A surface Co atom (bonded to 9 Co, and to N of the adsorbate; 0.1 Å above the adsorbate-free surface's top heavy atom) beside the adsorbed product of the step NH3 → NH2* + H* (NH3 dissociates at a bond to H) on clean Co(0001) (adsorbate coverage of 1.19 per nm²) was studied in RPBE ΔSCF on r²SCAN+rVV10 geometries (remark: the product may have lower forms; about the mean of a spin-split line), where its core-level Co 2p3/2 binding-energy shift (relative to the substrate's own line) equals -0.01 eV.